| Formula | Case | Method | Remark | QCC C_Q for In-115 [MHz] | ηQ |
|---|---|---|---|---|---|
| amorphous In-Ga-O with In:Ga = 2:1 | In atom (with a share of the trapped electrons; neighbours O at 2.17, 2.19, 2.24 and 2.30 Å; nearest metal In at 2.86 Å; 5.88 Å from the defect) at interstitial H (charge -1; as a hydroxyl; nearest metals In at 2.6 Å, In at 2.6 Å, In at 2.8 Å, In at 2.9 Å and In at 3.3 Å) | DFT (r2SCAN) | such values missed their lab check, which had only other elements; a learned potential made the glass; metals trap two of the electrons, and in HSE06 such forms are almost never as stable as charge +1; the sign means little, as η is near 1 | -227 | 0.92 |
| amorphous In-Zn-O with In:Zn = 5:1 | In atom (bonded to 5 O at 2.08 to 2.21 Å), pristine structure from quench run 6 | DFT (r2SCAN) | such values missed their lab check, which had only other elements; a learned potential made the glass | 216 | 0.67 |
| amorphous In-Zn-O with In:Zn = 2:1 | In atom (bonded to 5 O; 3.92 Å from the defect) at interstitial H (charge +1; as a hydroxyl; nearest metals In at 2.6 Å, In at 2.6 Å, In at 2.9 Å, In at 3.4 Å and In at 3.5 Å) | DFT (r2SCAN) | such values missed their lab check, which had only other elements; a learned potential made the glass | 249 | 0.33 |